{"formula": "amorphous SiO2 with a surface OH density of 4.1 nm⁻²", "case": "N atom (in a molecule with no bond to the surface; bonded to H and 2 C; accepting an H bond from O) of intact adsorbed HNMe2, coverage 0.69 per nm²", "xc": "r2SCAN ΔSCF on r2SCAN+rVV10 geometries", "remark": "its lab check passed, but had no case like this; one small patch, and a learned potential made the glass; the surface is metastable, as it has a lower form; at best metastable, as a reacted form is lower", "core-level N 1s binding energy (from the vacuum level of the adsorbate-free surface, calibrated to one measured line) [eV]": 405.87}
{"formula": "orthorhombic Lu3Cu3Ga8", "sg": "Immm, #71", "case": "r2SCAN structure, axes a < b < c", "xc": "r2SCAN", "ballistic conductance per area (across the (111) plane) [×10¹⁵ S/m²]": 0.310}
{"formula": "gaseous CBrI3⁻", "case": "doublet, anion of: bromotriiodomethane", "xc": "ωB97X-D3(BJ)", "Hirshfeld charge on the C atom [e]": -0.17, "Hirshfeld charge on the Br atom [e]": -0.12, "least positive Hirshfeld charge on one I atom [e]": -0.46, "most positive Hirshfeld charge on one I atom [e]": -0.12, "Hirshfeld spin population on the C atom": 0.30, "Hirshfeld spin population on the Br atom": 0.06}
{"formula": "gas-phase dissociative electron attachment e⁻ + Zn(allyl)Me → Zn(allyl) + CH3⁻", "xc": "CCSD(T)//ωB97X-D3(BJ)", "remark": "not checked against measurements", "thermochemical threshold energy at 0 K [eV]": 3.07}
{"formula": "Hf/N-terminated HfN(100) with adsorbed CH2N", "xc": "rev-vdW-DF2", "remark": "this method missed its lab check; the program warned about an electronic state", "formation energy (against CH4(g), NH3(g) and H2(g)) [eV]": 1.14}
{"formula": "pair of neutral Li and Ar atoms in vacuum", "case": "lowest electronic state found", "xc": "scalar-relativistic r2SCAN", "highest occupied orbital energy (2 Å apart) [eV]": -2.71, "highest occupied orbital energy (2.2 Å apart) [eV]": -2.76, "highest occupied orbital energy (2.4 Å apart) [eV]": -2.83, "highest occupied orbital energy (2.6 Å apart) [eV]": -2.91, "highest occupied orbital energy (2.8 Å apart) [eV]": -2.98, "highest occupied orbital energy (3 Å apart) [eV]": -3.05}
{"formula": "amorphous indium gallium zinc oxide with an atomic ratio of In:Ga:Zn = 1:3:6", "case": "O atom (bonded to 2 Ga and 1 Zn; 3.30 Å from the defect) at an O vacancy (charge +2; the missing O was bonded to 1 Ga and 3 Zn; nearest metals Zn at 2.1 Å, Ga at 2.3 Å, Zn at 2.5 Å, Zn at 2.6 Å and Zn at 3.1 Å)", "xc": "HSE06 on r2SCAN geometries", "remark": "such values missed their lab check; a learned potential made the glass; includes a lasting rearrangement of the glass", "quadrupole coupling C_Q of ¹⁷O [MHz]": 4.35}
{"formula": "the reaction CN* → C* + N* on Ru(0001)", "xc": "rev-vdW-DF2", "remark": "not checked against measurements", "reaction energy (each species adsorbed separately) [eV]": -0.95}